Simulation summary

Within PBE, ZrNbN2 (P-6m2) (remark: without LO-TO splitting) is found to have a maximum zone-center phonon frequency (no LO-TO splitting) of 626 1/cm.
CoPtPdZn (Pmm2) (under biaxial strain of -2% in the (100) plane) was studied in PBE, where its magnetic moment per atom equals 0.6 μB/atom.
Within LDA, V2S5 (I4/mmm) is found to have a density of states within about 0.2 eV of the Fermi energy of 0.633 states/eV per atom and a relative energy vs. the Cmmm polymorph of 140.6 meV/atom.
Within MACE-MPA-0 (machine-learned potential), LuNbO$_{4}$ (lutetium niobate) (I4$_{1}$/amd) is found to have an E$_{form}$ of -3.2 eV/atom.
Mg2STe (R3m) was studied in PET-OMAD-S (machine-learned potential), where its V/N equals 28 Å³/atom.
NiPtAg$_{2}$Cu$_{4}$ (P4/mmm) (under biaxial strain of +1.2% in the (001) plane) was studied in PBEsol, where its density of states within about 0.4 eV of the Fermi energy equals 0.441 states/eV per atom, its strain energy per atom equals 1.453 meV/atom and its half-trace of the in-plane stress tensor (compression negative) equals 1.374 GPa.
ordered Mg$_{0.5}$Cd$_{0.5}$Se (P6$_{3}$mc) (in the unit cell of MgZnSe$_{2}$) was studied in HSE06@PBE, where its calculated lowest direct bandgap equals 2.416 eV.
Within PW91, ordered Hf$_{0.5}$Ti$_{0.5}$O$_{2}$ (P$\bar{4}$m2) (remark: doubtful) is found to have an average electron effective mass of 1.12 m_e.